First-principles data

SnSSe (P-6m2) was studied in PBE+D3(BJ), where its D(E) averaged from about 0.2 eV below to about 0.2 eV above EF equals 0.413 states/eV per atom.
CoNiGeSi (Pmc21) (+1.8% shear strain between [001] and [100]) was studied in GGA-PBE, where its D(E) averaged from about 0.2 eV below to about 0.2 eV above EF equals 0.374 states/eV per atom, its strain energy equals 1.664 meV/atom and its shearing stress equals 2.296 GPa.
PbSiBi2 (R3m) was studied in revTPSS, where its D(E) averaged from about 0.2 eV below to about 0.2 eV above EF equals 0.405 states/eV per atom and its average Fermi velocity equals 6.001 10⁵ m/s.
AlB4Sb5 (R3m) was studied in GGA-PBEsol, where its D(E) averaged from about 0.2 eV below to about 0.2 eV above EF equals 0.134 states/eV per atom.
MgPb3 (Pm-3m) (on the lattice of MgIn3) was studied in GGA-PBEsol, where its D(E) averaged from about 0.2 eV below to about 0.2 eV above EF equals 0.344 states/eV per atom.
Ti2W2IrCu3 (I4mm) was studied in r²SCAN, where its D(E) averaged from about 0.2 eV below to about 0.2 eV above EF equals 0.682 states/eV per atom.
neodymium monosulfide (Fm-3m) was studied in LDA (VWN), where its D(E) averaged from about 0.2 eV below to about 0.2 eV above EF equals 5.806 states/eV per atom, its average Fermi velocity equals 0.483 10⁵ m/s, its spin polarization near the Fermi level equals 95.15 % and its largest local spin magnetic moment μ_spin equals 3.425 μ_B.
Within SCAN, FeCoB2 (Pmc21) (-1.2% biaxial strain in the (001) plane) is found to have a D(E) averaged from about 0.2 eV below to about 0.2 eV above EF of 0.321 states/eV per atom, a spin polarization near the Fermi level of -45.60 % and a largest local spin magnetic moment μ_spin of 1.514 μ_B.